Calculated properties

Task: estimate the r2SCAN+rVV10 result for HfCp2Me2 adsorbed on bare α-MoO3(010) (adsorbed without dissociation, 0.77/nm²) (remark: partly dissociated, with a bond stretched by over 18%; the gap nearly closes, so it's sensitive to the cell and method; at best metastable, as a reacted form is lower in r2SCAN+rVV10).
Answer: d$_{min}$(Hf_ads-O_surf) 2.19 Å, d$_{min}$(C_ads-O_surf) 1.45 Å, largest change in Hf-C bond length on adsorption 0.523 Å and largest change in C-H bond length on adsorption -0.011 Å

Q: What does r2SCAN+rVV10 give for Hf(NMe2)4 adsorbed on Ge(100)-(2×1), with one OH and one H on each dimer, and every OH on the same side of the row (adsorbed without dissociation, 0.78/nm²) (remark: at best metastable, as a reacted form is lower in r2SCAN+rVV10)?
A: The d$_{min}$(Hf_ads-O_surf) is 2.36 Å, the shortest O-H···N hydrogen bond length, from surface H to acceptor N is 1.76 Å, the largest change in Hf-N bond length on adsorption is 0.090 Å and the largest change in C-N bond length on adsorption is 0.023 Å.

Q: What does r2SCAN+rVV10 give for Hf(NMe2)4 adsorbed on bare wurtzite ZnO(10-10) (adsorbed without dissociation, 0.54/nm²)?
A: The d$_{min}$(Hf_ads-O_surf) is 2.17 Å, the d$_{min}$(N_ads-Zn_surf) is 2.02 Å, the largest change in Hf-N bond length on adsorption is 0.340 Å, the largest change in C-N bond length on adsorption is 0.037 Å and the largest change in C-H bond length on adsorption is -0.018 Å.

Task: estimate the r2SCAN+rVV10 result for Hf(NEt2)4 adsorbed on W(110), with half a layer of O in threefold hollows (2×1) (adsorbed without dissociation, 0.59/nm²).
Answer: d$_{min}$(Hf_ads-O_surf) 2.80 Å, largest change in Hf-N bond length on adsorption 0.063 Å, largest change in C-H bond length on adsorption 0.054 Å and largest change in C-N bond length on adsorption -0.027 Å

Task: estimate the rev-vdW-DF2 result for Hf(NEtMe)4 adsorbed on Mo(110), with half a layer of O in threefold hollows (2×1) (adsorbed without dissociation, 0.55/nm²) (remark: at best metastable, as a reacted form is lower in r2SCAN+rVV10).
Answer: d$_{min}$(Hf_ads-O_surf) 2.23 Å

Q: What does r2SCAN+rVV10 give for Hf(OEt)4 adsorbed on α-cristobalite SiO2(101) with 4.9 single silanols per nm² (coverage 0.61 per nm², intact) (remark: at best metastable, as a reacted form is lower in r2SCAN+rVV10)?
A: The d$_{min}$(Hf_ads-O_surf) is 2.39 Å, the shortest hydrogen bond donated by surface O-H groups, H···O distance is 1.60 Å, the largest change in Hf-O bond length on adsorption is 0.106 Å and the largest change in C-O bond length on adsorption is 0.027 Å.